Simulation summary

formula  space group  system  theory  remark  result
CaGa$_2$As$_2$  R$\bar{3}$m  Ge-for-Ga substitution (Ge$_{Ga}$), 1 in every 14 substituted  GGA-PBE  doubtful: the moment doesn't fit the electron count, so bands are partly filled on this k-mesh  cell spin magnetic moment 0.546 Bohr magnetons; maximum site-projected spin moment 0.046 Bohr magnetons
Si2CGe  P3m1  neutral Li interstitial, 32-atom cell  GGA-PBE  -  electronic density of states near the Fermi level (within about 0.4 eV) 0.200 states/eV per atom
Cd$_2$HgSeTe$_2$(11$\bar{2}$0) surface  P3m1  thickness t = 9.0 Å  r²SCAN  -  electron affinity χ 4.2 eV
V$_5$B$_2$Si T2 phase  -  -  GGA-PBEsol  -  E$_f$ -0.7 eV atom⁻¹